Calculated properties

When Hg3STe2(100) (No. 36) (thickness t = 20.0 Å) is calculated with vdW-DF-cx (remark: doubtful: the gap is so narrow that the bands may be crossed or inverted), the computed direct band gap is 0.139 eV.

When Ge substituting for Sb (site 2 of 2) in RbKSb2S4 (C2) (1 in 8) is calculated with r2SCAN+rVV10, the total spin magnetic moment of the cell is 1 Bohr magnetons and the highest spin magnetic moment among all atomic sites is 0.196 Bohr magnetons.

We ran r2SCAN+rVV10 on a neutral Ge vacancy (5-fold site) in Fe2Ge3 (P-4c2) (40-atom cell) (remark: doubtful) and found that its total spin magnetic moment of the cell is 4 Bohr magnetons and its highest spin magnetic moment among all atomic sites is 2.034 Bohr magnetons.

We ran HSE06 on TaCrAlC(10-10) (No. 186) (thickness t = 10.3 Å) and found that its work function φ is 4.33 eV.